Computed values

1. IrAcO3 (Pnma): HSE06 calculated Eg^dir 2.41 eV, calculated Eg (with SOC) 2.12 eV
2. VCoLa2O6 (P21/c): HSE06 calculated Eg^dir 2.31 eV
3. Cd2BaO3 (Immm): HSE06 calculated Eg^dir 2.26 eV, calculated Eg (with SOC) 1.56 eV
4. NbAlSrBaO6 (F-43m): HSE06 calculated Eg^dir 4.50 eV, calculated Eg (with SOC) 4.46 eV
5. Ga9Cu3O16 (P-1): r²SCAN+U+rVV10 calculated Eg^dir 1.20 eV
6. CrAg3F6 (P21/c): HSE06 calculated Eg^dir 3.29 eV
7. Ga3NaO5 (C2/m): HSE06 calculated Eg^dir 4.27 eV, calculated Eg (with SOC) 4.18 eV
8. Pt2KTe3 (R-3m): HSE06 calculated Eg^dir 0.85 eV, calculated Eg (with SOC) 0.69 eV
9. ZnCaGeO4 (Pnma): HSE06 calculated Eg^dir 4.44 eV, calculated Eg (with SOC) 4.44 eV
10. Mg2GeO4 (magnesium orthogermanate) (P4122): HSE06 calculated Eg^dir 5.69 eV, calculated Eg (with SOC) 5.66 eV; vs measured: Mg2GeO4 (spinel, Fd-3m): optical gap = 5.1 eV (film, spectroscopic ellipsometry)
11. ThSiS4 (I-42d): PBEsol calculated Eg^dir 2.03 eV, calculated Eg (with SOC) 2.00 eV
12. K3SiF7 (P4/mbm): HSE06 calculated Eg^dir 8.43 eV